Calculated properties

1. cobalt (P6₃/mmc), free-standing (0001) nanofilm (thickness 0.79 nm), 4 layers of atoms, upper face decorated with ordered nitrogen adatoms (9.6 nm⁻²), J ∥ [112̄0], T = 300 K: RPBE on rescaled PBEsol geometries (remark: not checked against measurements; a lower magnetic state may have been missed) ballistic-limit G/W (chemical potential shift Δμ = -0.2 eV) 9.91 G₀/nm, ballistic-limit G/W (chemical potential shift Δμ = -0.1 eV) 9.91 G₀/nm, ballistic-limit G/W (chemical potential shift Δμ = +0.1 eV) 10.0 G₀/nm, ballistic-limit G/W (chemical potential shift Δμ = +0.2 eV) 9.31 G₀/nm